Calculated properties

Ta4W3 [I4/mmm]
functional: HSE06 hybrid DFT
density of states within about 0.4 eV of the Fermi level: 0.702 states/eV per atom

Sc₉ZrAl₂ [P4/mmm], neutral Zr_Sc center (site 3 of 4), 24-atom cell
functional: SCAN+rVV10
density of states within about 0.4 eV of the Fermi level: 1.220 states/eV per atom